Simulation summary

compound; symmetry; functional; formation energy [eV per atom]
Sr₂IrCu₃Sn₄; P-4m2; r2SCAN; -0.4